{"compound": "Mo2RuAl5", "space_group": "P4/mmm", "method": "v2-sregTM", "density of states within about 0.4 eV of the Fermi level [states/eV per atom]": 0.677}
{"compound": "Zr2IrZn(1 0 0) surface", "space_group": "P21/m", "system": "10.1 Å thick layer", "method": "r2SCAN meta-GGA", "density of states within about 0.2 eV of the Fermi level [states/eV per atom]": 0.767}
{"compound": "Mg3Y2Cu", "space_group": "R-3m", "system": "Lu substituting for Y, 1 in 8", "method": "DFT (PBEsol)", "density of states within about 0.4 eV of the Fermi level [states/eV per atom]": 0.941}
{"compound": "Hf6RuGa2", "space_group": "P-62m", "system": "germanium substituting for gallium (Ge_Ga), substituted fraction x = 1/6", "method": "HSE12s", "density of states within about 0.4 eV of the Fermi level [states/eV per atom]": 0.740}
{"compound": "ZrInSn(0 0 1) surface", "space_group": "Cmcm", "system": "4.2 Å thick layer", "method": "HSEsol", "remark": "doubtful: it includes the strain energy of another functional's geometry", "surface energy [J/m²]": 1.20}
{"compound": "La6In2C", "space_group": "Fm-3m", "system": "zinc substituting for indium (Zn_In), substituted fraction x = 1/8", "method": "DFT (PBEsol)", "density of states within about 0.4 eV of the Fermi level [states/eV per atom]": 1.024}
{"compound": "HfIrCoAl", "space_group": "F-43m", "system": "(110) surface, 4.3 Å film", "method": "r2SCAN meta-GGA", "net magnetic moment [μB per atom]": 0.14}
{"compound": "Mn3Sb2(10-11) surface", "space_group": "R-3m", "system": "4.5 Å thick layer", "method": "DFT (PBEsol)", "remark": "doubtful", "work function [eV]": 4.28}
{"compound": "hexagonal cesium trichlorovanadate(II)", "space_group": "P63/mmc", "system": "(11-20) surface, 7.2 Å thick layer", "method": "r2SCAN+rVV10", "remark": "not the ground state", "largest spin moment on one atom [μB]": 2.596}
{"compound": "HfTi4MoN6(1 0 0) surface", "space_group": "C2/m", "system": "13.6 Å thick layer", "method": "optB86b-vdW", "remark": "doubtful: it includes the strain energy of another functional's geometry", "surface energy [J/m²]": 2.83}
{"compound": "ordered Cd0.8Zn0.2S", "space_group": "I-4", "system": "bromine substituting for sulfur (Br_S) (next to 4 Cd), substituted fraction x = 1/15", "method": "r2SCAN meta-GGA", "substitution energy [eV]": 1.05}
{"compound": "Cs2AgCuO4(0 1 0) surface", "space_group": "Amm2", "system": "7.8 Å thick layer", "method": "r2SCAN meta-GGA", "surface energy [J/m²]": 0.22}
{"compound": "LiNbFeSn", "space_group": "F-43m", "system": "neutral niobium antisite on the iron site (Nb_Fe), supercell of 32 atoms", "method": "HSE06 hybrid DFT", "remark": "doubtful: the moment doesn't fit the electron count, so bands are partly filled on this k-mesh", "computed gap between filled and empty levels [eV]": 0.000, "net spin moment of the cell [μB]": 4, "largest spin moment on one atom [μB]": 2.374}
{"compound": "Ni2InBi", "space_group": "P-6m2", "method": "optB86b-vdW", "density of states within about 0.4 eV of the Fermi level [states/eV per atom]": 0.643}
{"compound": "TaWMo2S8", "space_group": "Pm", "system": "neutral tungsten antisite on the molybdenum site (W_Mo) (site 2 of 2), supercell of 24 atoms", "method": "MS-B86bl", "density of states within about 0.4 eV of the Fermi level [states/eV per atom]": 0.232}
{"compound": "PdAu12In6", "space_group": "R-3", "method": "optB88-vdW", "remark": "doubtful: it includes the strain energy of another functional's geometry", "formation energy [eV per atom]": -0.09}
{"compound": "MnFeSn4(1 0 0) surface", "space_group": "I422", "system": "6.5 Å thick layer", "method": "HSE06 hybrid DFT", "computed band gap [eV]": 0.00}
{"compound": "Rh3Ni", "space_group": "Pmmm", "method": "PET-OMat-S (machine-learned potential)", "bulk modulus [GPa]": 232}
{"compound": "CuFeCo4Se8", "space_group": "I-4m2", "system": "neutral selenium monovacancy (V_Se) (next to 3 Co and 1 Cu), supercell of 28 atoms", "method": "DFT (PBEsol)", "remark": "not the ground state", "density of states within about 0.4 eV of the Fermi level [states/eV per atom]": 0.629, "spin polarisation near the Fermi level [%]": -11.99, "net spin moment of the cell [μB]": 3.776, "largest spin moment on one atom [μB]": 1.962}
{"compound": "orthorhombic LaGaO3", "space_group": "Pnma", "method": "PBE0", "computed widest gap near the Fermi level [eV]": 6.194, "computed gap between filled and empty levels [eV]": 6.194, "lab value": "band gap 4.4 eV (orthorhombic perovskite)"}
{"compound": "Hf2ZrTaSi2", "space_group": "Fmm2", "method": "DFT (PBEsol)", "density of states within about 0.4 eV of the Fermi level [states/eV per atom]": 0.435}
{"compound": "ScPd5In2", "space_group": "I4/mmm", "system": "neutral indium monovacancy (V_In), relative to the pure elements, supercell of 32 atoms", "method": "DFT-LDA", "remark": "doubtful: it includes the strain energy of another functional's geometry", "formation energy [eV]": 1.88}
{"compound": "Pt5PbSi", "space_group": "P4/mmm", "system": "neutral native lead interstitial (Pb_i), supercell of 28 atoms", "method": "WC", "density of states within about 0.4 eV of the Fermi level [states/eV per atom]": 0.362}
{"compound": "Pd5Sn", "space_group": "R32", "system": "neutral tin monovacancy (V_Sn), in the tin-rich limit, using a cell of 24 atoms", "method": "DFT (PBEsol)", "formation energy [eV]": 3.89}